When zirconium on the titanium site (Zr_Ti) (site 1 of 2) in hexagonal barium titanate (P63/mmc) (1 of 6 replaced) is calculated with DFT-r2SCAN, the energy of substitution is -0.9 eV.